{"compound": "ZrNiIrIn", "space_group": "F-43m, #216", "system": "193Ir Mössbauer resonance", "method": "r²SCAN", "isomer shift against Ir metal (Ir) [mm/s]": 0.69}
{"compound": "MgCdMnTe3", "space_group": "P3m1, #156", "method": "r2SCAN+rVV10", "electron mass (in the ab plane) [m_e]": 1.1, "electron mass (along c) [m_e]": 8.3}
{"compound": "Pt5ZnAs", "space_group": "P4/mmm", "method": "r²SCAN", "electrons per atom (filled shells, Pt 5d)": 9.0, "band centre from the Fermi level (filled shells, Pt 5d) [eV]": -3.19, "electrons per atom (filled shells, Zn 3d)": 10, "band centre from the Fermi level (filled shells, Zn 3d) [eV]": -6.95, "electrons per atom (filled shells, As 4s)": 1.6, "band centre from the Fermi level (filled shells, As 4s) [eV]": -12.58}
{"compound": "Zr2IrPdCu2Al2", "space_group": "P-4m2, #115", "method": "r²SCAN", "mean Bader charge (Zr) [e]": 1.63, "mean Bader charge (Ir) [e]": -2.71, "mean Bader charge (Pd) [e]": -1.84, "mean Bader charge (Cu) [e]": -0.66, "mean Bader charge (Al) [e]": 1.31}
{"compound": "SrGaAsO", "space_group": "P63mc, #186", "method": "r²SCAN", "electrons per atom (filled shells, Ga 4s)": 0.9, "band centre from the valence band top (filled shells, Ga 4s) [eV]": -6.60, "electrons per atom (filled shells, Ga 4p)": 1.6, "band centre from the valence band top (filled shells, Ga 4p) [eV]": -4.38, "electrons per atom (filled shells, As 4s)": 1.5, "band centre from the valence band top (filled shells, As 4s) [eV]": -10.24}
{"compound": "CrPt6Cu5", "space_group": "Immm, #71", "method": "r²SCAN", "sizes of spin moments (with spin-orbit coupling, Cr) [μB]": 2.77}
{"compound": "LaY2InC", "space_group": "P4/mmm", "method": "r²SCAN", "states at the Fermi level [per eV per atom]": 0.21}
{"compound": "Y3Co8", "space_group": "Im-3m, #229", "method": "r²SCAN", "mean Bader charge (Y) [e]": 1.46, "mean Bader charge (Co) [e]": -0.52}
{"compound": "Au3GeBi", "space_group": "Imma, #74", "method": "r²SCAN", "states at the Fermi level [per eV per atom]": 0.32}
{"compound": "C18H18CuN8O16", "space_group": "P-1, #2", "method": "r2SCAN+rVV10", "site moments (Cu) [μB]": 0.68}
{"compound": "PrCdAsO", "space_group": "P4/nmm, #129", "method": "r²SCAN", "volume [Å³ per atom]": 20.5}
{"compound": "Y3Ag3Bi4", "space_group": "I-43d", "method": "r2SCAN+rVV10", "calculated least direct gap [eV]": 0.89, "calculated band gap with spin-orbit coupling [eV]": 0.50}
{"compound": "Sr3Ni6Si2P4", "space_group": "Immm, #71", "method": "r²SCAN", "nearest neighbours (Ni–P) [Å]": 2.22, "nearest neighbours (Ni–Si) [Å]": 2.28, "nearest neighbours (Sr–P) [Å]": 3.15}
{"compound": "YCu5S4", "space_group": "Immm, #71", "method": "r2SCAN with spin–orbit coupling", "valence spin splitting [meV]": 0.00, "valence spin splitting coefficient α [eV Å]": 0.00, "conduction spin splitting [meV]": 0.00, "conduction spin splitting coefficient α [eV Å]": 0.00}
{"compound": "Ag3HBr4", "space_group": "P21, #4", "method": "HSE06", "calculated least direct gap [eV]": 2.50, "calculated band gap with spin-orbit coupling [eV]": 2.30}
{"compound": "Fe2Pd8Pt", "space_group": "Immm, #71", "method": "r²SCAN", "mean Bader basin volume (Fe) [Å³]": 10.3, "mean Bader basin volume (Pd) [Å³]": 16.0, "mean Bader basin volume (Pt) [Å³]": 17.1}
{"compound": "Y6Te2Se", "space_group": "C2/m, #12", "method": "r2SCAN+rVV10", "plasma frequency [eV]": 2.09, "rms Fermi velocity [×10⁵ m/s]": 2.98, "resistivity times mean free path [×10⁻¹⁶ Ω m²]": 35.4, "lowest plasma frequency [eV]": 1.46, "highest plasma frequency [eV]": 2.61, "resistivity times mean free path along best axis [×10⁻¹⁶ Ω m²]": 22.4}
{"compound": "Rb3K4AgCl8", "space_group": "C2/m, #12", "method": "r2SCAN+rVV10", "field gradient Vzz (Ag) [×10²¹ V/m²]": 4.94, "field gradient's asymmetry (Ag)": 0.15}
{"compound": "LiTlCaF6", "space_group": "P42nm, #102", "method": "r²SCAN", "energy above hull [meV/atom]": 65, "cohesive energy [eV/atom]": 4.19, "density [g/cm³]": 4.80, "formation energy with spin-orbit coupling [eV/atom]": -2.955}
{"compound": "Li2Sr2UTe5", "space_group": "C2/m", "method": "r2SCAN+rVV10", "mean Bader charge (Li) [e]": 0.88, "mean Bader charge (Sr) [e]": 1.50, "mean Bader charge (U) [e]": 1.77, "mean Bader charge (Te) [e]": -1.31}
{"compound": "SrSiO3", "space_group": "Pm-3m", "method": "r²SCAN", "electron density of states mass [m_e]": 0.34, "effective density of conduction states at 300 K [per cm³]": 5e+18, "distance to the next conduction band [eV]": 2.62, "hole mass [m_e]": 1.6, "hole density of states mass [m_e]": 4.3, "effective density of valence states at 300 K [per cm³]": 2.2e+20}
{"compound": "MnCrSnO6", "space_group": "P42nm", "method": "HSE06", "calculated least direct gap [eV]": 2.30, "calculated band gap with spin-orbit coupling [eV]": 2.21}
{"compound": "Y3Hf3TaN8", "space_group": "R-3m, #166", "method": "r²SCAN", "elastic constant (C11) [GPa]": 417, "elastic constant (C12) [GPa]": 104, "elastic constant (C13) [GPa]": 107, "elastic constant (C33) [GPa]": 398, "elastic constant (C44) [GPa]": 148, "elastic constant (C14) [GPa]": -13.9}
{"compound": "TiNb5", "space_group": "C2/m, #12", "method": "r²SCAN", "mean Bader charge (Ti) [e]": 0.95, "mean Bader charge (Nb) [e]": -0.19}